{"compound": "non-crystalline La2Si2O7", "system": "reaction La-O + H2 → La-H + H-O of one molecule with one La-O bond, local geometry of one site picked for low-energy transition and final states: 2.36 Å bond from the attacked La (7 O ligands) to the leaving O (bound to 3 La, angles to the bond 109° and 110°)", "method": "r2SCAN+rVV10", "remark": "a learned potential made the glass; the attacked bond doesn't fully break", "zero-point energy correction to the transition-state energy relative to the free gas and the empty glass [eV]": 0.08}
{"compound": "non-crystalline GeSe", "system": "reaction Ge-Se + HF → Ge-F + H-Se of one molecule with one Ge-Se bond, scissile bond of 2.4 Å chosen to give a low-energy product, attacked Ge center 4-fold coordinated by Se, departing Se 2-fold by Ge with a bond angle of 94°", "method": "r2SCAN+rVV10", "remark": "a learned potential made the glass; other bonds change too", "zero-point energy correction to the transition-state energy relative to the free gas and the empty glass [eV]": -0.05}
{"compound": "Si52N56H16 model of Si-rich a-SiN:H with 13% hydrogen content", "system": "reaction Si-N + HCl → Si-Cl + H-N of one molecule with one Si-N bond, one Si–N bond (1.76 Å) chosen for a low-lying TS, with 3 N and 1 Si around the attacked Si and 3 Si around the leaving N, whose other bonds lie at 106° and 117° to it", "method": "r2SCAN+rVV10", "remark": "the glass is a bond-switching model; the highest of 2 saddles; the attacked bond doesn't fully break", "zero-point energy correction to the transition-state energy relative to the free gas and the empty glass [eV]": 0.00}
{"compound": "non-crystalline TeO2", "system": "reaction Te-O + NH3 → Te-NH2 + H-O of one molecule with one Te-O bond, scissile bond of 2.12 Å chosen to give a low-energy product, attacked Te center 4-fold coordinated by O, departing O 2-fold by Te with a bond angle of 141°", "method": "r2SCAN+rVV10", "remark": "a learned potential made the glass; the highest of 2 saddles; rough, as the saddle's unstable mode wasn't resolved", "zero-point energy correction to the transition-state energy relative to the free gas and the empty glass [eV]": 0.14}
{"compound": "amorphous Na2Si2O5", "system": "reaction Na-O + H2 → Na-H + H-O of one molecule with one Na-O bond, at one 2.41 Å bond picked for a low transition state, with the attacked Na bonded to 4 O, and the leaving O to 1 Si and 4 Na at angles of 76°, 89°, 112° and 137° to the bond", "method": "r2SCAN+rVV10", "remark": "a learned potential made the glass; other bonds change too", "zero-point energy correction to the transition-state energy relative to the free gas and the empty glass [eV]": 0.15, "ΔZPE of reaction (vs. free molecule + bare glass) [eV]": 0.18}
{"compound": "β-Si3N4(10-10) surface with 4.5 NH2 groups and 4.5 NH groups per nm²", "system": "etch step (*N)2SiF2 + HF(g) + HF(g) → (*N)SiF3 + *NH + HF(g) (HF breaking the Si-N back bond, with a second HF as the proton's relay; once the site has reacted with 1 HF), periodic slab with a lateral area of 1.32 nm²", "method": "r2SCAN+rVV10", "ΔZPE (separated reactants → TS) [eV]": 0.15, "zero-point correction ΔE_ZPE to the energy of reaction from isolated reactants to isolated products [eV]": 0.13}
{"compound": "Ge(111) with every top Ge atom bearing a single H", "system": "etch step I(g) → I (on its neighbour Ge), with the surface's Ge-Ge (the named bond) parted, which frees GeI3 (the first reaction of I• near the Ge-Ge back bond of (*Ge)GeI3), lateral cell area of 1.25 nm²", "method": "r2SCAN+rVV10", "remark": "without the halogen atom's spin-orbit coupling", "ΔZPE of the transition state relative to the separated reactants [eV]": -0.01, "zero-point energy contribution to the adsorption energy prior to reaction [eV]": 0.01, "reaction ZPE change, ΔZPE_rxn (product minus separated reactants) [eV]": 0.01}
{"compound": "non-crystalline HfAl2O5", "system": "reaction Hf-O + H2 → Hf-H + H-O of one molecule with one Hf-O bond, one representative scissile bond (2 Å), attacked Hf centre bound to 7 O, leaving-group O bound to 1 Al and 2 Hf at 103° and 121° to the scissile bond", "method": "r2SCAN+rVV10", "remark": "a learned potential made the glass; the attacked bond doesn't fully break", "zero-point energy correction to the transition-state energy relative to the free gas and the empty glass [eV]": 0.15, "ΔZPE of reaction (vs. free molecule + bare glass) [eV]": 0.25}
{"compound": "non-crystalline Hf2Si2O5N2", "system": "reaction Hf-O + NH3 → Hf-NH2 + H-O of one molecule with one Hf-O bond, breaking one 2.02 Å bond, chosen for its low saddle-point energy, between an attacked Hf with 6 O ligands and a leaving O linking 2 Hf at an angle of 104°", "method": "r2SCAN+rVV10", "remark": "a learned potential made the glass; other bonds change too; rough, as the saddle's unstable mode wasn't resolved; includes a lasting rearrangement of the glass", "zero-point energy correction to the transition-state energy relative to the free gas and the empty glass [eV]": 0.04}
{"compound": "clean InN(0001)-(2×2) with In adatoms", "system": "reaction PH3(g) → PH2* + H* (dissociative adsorption; PH2 goes to the In rest atom and H to the In adatom) at an adatom and the nearest rest atom (bare In and bare In), 1.30 nm² slab cell", "method": "r2SCAN+rVV10", "remark": "its electronic state is in doubt", "ZPE(TS) − ZPE(separated reactants) [eV]": -0.07, "difference in zero-point energy between the product and the separated reactants (product minus reactants) [eV]": -0.01}
{"compound": "otherwise H-covered 3C-SiC(001)-2×1", "system": "reaction H(g) + NH2* → NH* + H2(g) (abstraction by a radical) at a surface Si atom, a neighbouring Si bears H, 1.52 nm² cell", "method": "r2SCAN+rVV10", "ZPE(TS) − ZPE(separated reactants) [eV]": -0.04, "difference in zero-point energy between the separated products and the separated reactants (products minus reactants) [eV]": -0.06}
{"compound": "non-crystalline As2Se3", "system": "reaction As-As + HCl → As-Cl + H-As of one molecule with one As-As bond, d(As–As) = 2.55 Å, site selected for a low-lying TS, attacked As (2 Se + 1 As), leaving As (1 Se + 2 As, at 85° and 101° to the bond)", "method": "r2SCAN+rVV10", "remark": "a learned potential made the glass; the highest of 2 saddles; a higher saddle may lie on the way", "zero-point energy correction to the transition-state energy relative to the free gas and the empty glass [eV]": 0.03}
{"compound": "amorphous SnO2", "system": "reaction Sn-O + H2O → Sn-OH + H-O of one molecule with one Sn-O bond, at one 2.04 Å bond picked as typical, with the attacked Sn bonded to 7 O, and the leaving O to 3 Sn at angles of 109° and 133° to the bond", "method": "r2SCAN+rVV10", "remark": "a learned potential made the glass; rough, as the saddle's unstable mode wasn't resolved", "zero-point energy correction to the transition-state energy relative to the free gas and the empty glass [eV]": 0.08}
{"compound": "non-crystalline ZrSiO4", "system": "reaction Si-O + NH3 → Si-NH2 + H-O of one molecule with one Si-O bond, for a representative 1.64 Å bond between the Si under attack (bound to 4 O) and the leaving-group O (bound to 1 Si and 2 Zr, at 113° and 132° to the bond)", "method": "r2SCAN+rVV10", "remark": "a learned potential made the glass; other bonds change too; rough, as the saddle's unstable mode wasn't resolved", "zero-point energy correction to the transition-state energy relative to the free gas and the empty glass [eV]": 0.05}
{"compound": "non-crystalline Ga2O3", "system": "reaction Ga-O + NH3 → Ga-NH2 + H-O of one molecule with one Ga-O bond, one bond chosen as representative, 2.01 Å long, coordination 6 O at the attacked Ga and 3 Ga at the leaving O, angles to the bond at that O 112° and 136°", "method": "r2SCAN+rVV10", "remark": "a learned potential made the glass; other bonds change too; rough, as the saddle's unstable mode wasn't resolved; includes a lasting rearrangement of the glass; a higher saddle may lie on the way", "zero-point energy correction to the transition-state energy relative to the free gas and the empty glass [eV]": 0.09}